First-principles data

substitutional S on the O site near the interface of amorphous HfO2 on monolayer MoS2, distance to interface 2 = 1.4 Å, in a-HfO2, Hf coordination number 3; HSE06+D3(BJ) (remark: one site in one model; the glass itself may hold the carrier; includes a wider rearrangement of the stack; not converged with the cell's size; an unsure charge correction; its depth differs with its charge; this method missed its lab check); defect level (+6/+4) above the valence band edge of monolayer MoS2 0.17 eV; (+6/+4) CTL below the CBM of monolayer MoS2 1.95 eV; (+6/+4) charge transition level above the VBM of amorphous HfO2 1.07 eV; E_CBM(a-HfO2) − ε(+6/+4) 4.48 eV
O interstitial near the amorphous Al2O3/monolayer MoS2 interface, 0.2 Å into the monolayer MoS2 from interface 1, bonded to 1 S at charge 0, bonded to 1 Al + 1 S at charge -2; TASK (remark: one site in one model; one charge is only metastable; includes a wider rearrangement of the stack; the defect moves or rebonds away from this site; not converged with the cell's size; the same calculation in HSE06 missed its lab check); defect level (0/-2) above the valence band edge of monolayer MoS2 2.30 eV
an O vacancy near the interface of amorphous SiO2 on monolayer MoS2, 6.1 Å into the amorphous SiO2 from interface 1, at a site bonded to 2 Si; TASK (remark: one site in one model; one charge is only metastable; the same calculation in HSE06 missed its lab check); defect level (+1/0) above the valence band edge of monolayer MoS2 -0.08 eV